Task: estimate the r2SCAN-L result for Ir2 O7 Sc2 (Fd-3m, cubic).
Answer: density of states within about 0.4 eV of the Fermi level 0.503 states/eV per atom

Q: What does HSE06+D3 give for a nanosheet of CdI2-type SiS2 (2 layers)?
A: The mean distance to the nearest neighbour is 2.289 Å, the height between the outermost atoms is 8.618 Å and the mean spacing of the layers is 6.010 Å.